First-principles data

r2SCAN ΔSCF on r2SCAN+rVV10 geometries gives a Te atom (in C3H9ClSbSiTe; bonded to Si and Sb) of the adsorbed product of the step O-SbCl2* + Te(SiMe3)2 → O-SbCl(Te(SiMe3))* + SiMe3Cl (earlier: SbCl3 binds at O-H and loses Cl as HCl) on α-cristobalite SiO2(101) with 4.9 single silanols per nm² (coverage 0.61 per nm²) (remark: not checked against measurements; the product may have lower forms) an initial-state part of the Te 3d5/2 shift (relative to Te bonded to 2 Si in gaseous Te(SiMe3)2) of 0.89 eV.